Calculated properties

formula & space group & case & theory & remark & result \\
\hline
CuAl2 & I4/mcm & F-O pair (interstitial F and interstitial O), θ phase structure, 96-site supercell, 4.47 Å apart, sharing no host neighbours, F beside 2 Al, O beside 4 Al & DFT (r2SCAN) & not checked against measurements & pair binding energy (positive when binding is favorable) 0.010 eV \\
TiN (100), bare & - & reaction MoF6 → MoF6* (between the inhibitors) at a full inhibitor layer of butanal (bound by butanal → C4H7O* + ½ H2; 5.6 per nm²), 1.78 nm² periodic slab, gas held at 10 Pa & transition-state theory on optB88-vdW//r2SCAN+rVV10 & not checked against measurements; from a constrained structure, not a true saddle; the adsorbed precursor is ionized, so this holds only at about one per cell; the top may be a constrained point on the way into the layer; with estimated vibrations & log10 of the site-normalized net reaction rate in s⁻¹ at 250 °C, with competing channels neglected 4.1; log10 of the site-normalized net reaction rate in s⁻¹ at 400 °C, with competing channels neglected 4.0; log10 of the site-normalized net reaction rate in s⁻¹ at 550 °C, with competing channels neglected 3.4 \\
amorphous Ga-Zn oxide (Ga:Zn = 1:1) & - & Ga atom (with a share of the trapped electrons; neighbours O at 1.83, 1.90 and 1.95 Å; nearest metal Ga at 2.38 Å; 2.29 Å from the defect) at an O vacancy holding one H (charge -1; as H on metal; the missing O was bonded to 3 Ga; nearest metals Ga at 1.8 Å, Ga at 1.9 Å, Ga at 2.3 Å, Zn at 3.1 Å and Zn at 3.2 Å) & DFT (r2SCAN) & not checked against measurements; a learned potential made the glass; metals trap two of the electrons, and in HSE06 such forms are almost never as stable as charge +1; without the cell's charged background, about 0.2 eV higher per unit of positive charge; with the core hole its sign may differ & initial-state gallium 1s core-electron binding energy minus its mean value in the film without defects -0.07 eV; initial-state Ga 1s core-level binding energy shift relative to the same atom in the defect-free structure -0.18 eV \\
Cl-terminated Si(111) (one Cl per top Si atom) with 5.2 Cl per nm² additionally adsorbed & - & reaction HCl(g) → Cl(surface) + 1/2 H2(g), in-plane supercell area: 1.15 nm2 & HSE06//r2SCAN+rVV10 & r2SCAN+rVV10 missed its lab check on metals; a rebuilt layer, which a real surface needn't reach & ΔE$_{r}$ averaged over coverage from 0 to this value 0.08 eV \\
monolayer GaSe-type AlS on a polar monolayer of CuInP2S6 & - & √3×√3 on 1×1 cells, rotated by 30°, the polar layer strained to fit, the polar layer's dipole towards GaSe-type AlS, which lies on its side with the Cu & optB86b-vdW & not checked against measurements & interlayer cohesive energy 20.93 meV/Å^2; interlayer distance between facing atomic planes 3.160 angstrom; change in electrostatic potential from the vacuum below to the vacuum above 0.494 V \\
wurtzite gallium nitride & - & pair made of a phosphorus substitutional on nitrogen and a calcium substitutional on gallium, charge +1, C1 symmetry, local vibrational mode: the 3rd highest of 3, in a phonon gap & DFT (r2SCAN) & its lab check passed, but had no case like this & harm. freq. 443 cm-1 \\
thermal ALD of Rh on Rh(211) from Rh(C2H4)2Cp, then HCOOH & - & doses: 10 Pa for 2 s then 100 Pa for 10 s, with 5 s purges & a mean-field microkinetic model on r2SCAN+rVV10//rev-vdW-DF2 (worse than guessing on published processes) & this model missed its lab check; every site acts as a step edge in the model; the precursor already loosens a ligand as it lands; the model has no sink for the precursor's carbon, so any that stays limits growth; the slab's lower magnetic state isn't used & onset temperature of the ALD window in a scan from 50 to 400 °C 375 °C \\
sapphire (alumina) & - & carbon substitutional on aluminum, charge -1, C3 symmetry, local vibrational mode: the only one found about its light atoms & HSE06 at r2SCAN's lattice & its lab check passed, but had no case like this; further local modes may be missing & harm. freq. 1008 cm-1 \\
Mo (molybdenum) & Im$\bar{3}$m & hydrogen in an interstitial position & RPBE & not checked against measurements & formation energy relative to the most stable H site 0.00 eV \\
quartz (silica) & P3$_{2}$21 & pair made of a carbon substitutional on oxygen and a boron substitutional on silicon, charge 0, spin 1/2, about C1 symmetry, nucleus: O with 2 Si at 1.61 to 1.62 Å, 2.79 Å from the atom with the most spin & PBEsol on HSE06 geometries & - & Fermi contact hyperfine coupling a$_{iso}$ of ¹⁷O -5.29 MHz; axial component of the ¹⁷O hyperfine tensor, (A∥ − A$_{iso}$)/2 -2.93 MHz; ¹⁷O quadrupole coupling constant -4.44 MHz; spin density integrated over the atom's Voronoi cell 0.018 electrons \\
near-interface oxygen vacancy in a-HfO$_{2}$/a-InGaZn$_{4}$O$_{7}$ & - & 1.8 Å into the amorphous HfO2 from interface 2, total charge +2, reaction: H in the O vacancy + H on a nearby anion → the vacancy + H2 & DFT (r2SCAN) & one path at one site in one model; not checked against measurements & E$_{a}$ (forward) 0.98 eV \\
TiCl$_{4}$ adsorbed on a bare RuO$_{2}$(110) slab & - & coverage 0.85 per nm², reacted: split into TiCl2 (on O and Ru) and 2 × Cl (on Ru), 2 Ti-Cl bonds opened & r2SCAN+rVV10 & this method missed its lab check; the slab's magnetism is unchecked; the slab's magnetism is probably much exaggerated; other products may be lower & reactive adsorption energy from the gas (negative if exothermic) -3.36 eV \\
Mo/N-terminated β-Mo$_{2}$N(001) with adsorbed Mo(NH)Cl & - & - & rev-vdW-DF2 & - & shortest molybdenum-molybdenum bond from adsorbate to surface 2.66 angstrom; shortest Cl–Mo bond length between adsorbate and surface 2.54 angstrom; shortest N–Mo bond length between adsorbate and surface 2.05 angstrom; d(Mo–Cl) in the adsorbate 2.37 angstrom; d(Mo–N) in the adsorbate 1.86 angstrom; d(N–H) in the adsorbate 1.02 angstrom \\
bare (111) face of platinum & - & pyridine adsorbed, 1.07 nm² periodic slab model & rev-vdW-DF2//r2SCAN+rVV10 & this method missed its lab check on desorption; its electronic state is in doubt & molecular adsorption energy, E(surface + molecule) − E(surface) − E(molecule) -1.61 eV \\
grain-boundary Cu in fcc Al, S11 (113)[1$\bar{1}$0] symmetric tilt boundary & - & solute coverage of one atom per 0.93 nm² & DFT-PBEsol & the same calculation in r2SCAN missed its lab check & min E$_{seg}$ vs. substitutional solute in bulk Al (E$_{seg}$ < 0: segregation favored) -0.06 eV \\
4H-silicon carbide & P6$_{3}$mc & zinc substitutional on carbon, 4H, C(h) site, charge state +1, 3 unpaired electrons & DFT-PBEsol & its small supercell probably lowers the symmetry; from a small supercell, whose images affect the defect strongly & on-site force constant of Zn along the softest direction 14.6 eV/Å²; Zn self-force constant in the principal direction of intermediate stiffness 15.2 eV/Å²; on-site force constant of Zn along the stiffest direction 15.3 eV/Å² \\